When rhombohedral zinc cyanamide (space group R3̄m) is calculated with rVV10, the Hill shear modulus is 31.54 GPa, the modulus of elasticity (Hill average) is 86.52 GPa, the highest Γ-point phonon frequency of the simulation cell is 1992 cm-1 and the ν (Hill average) is 0.371.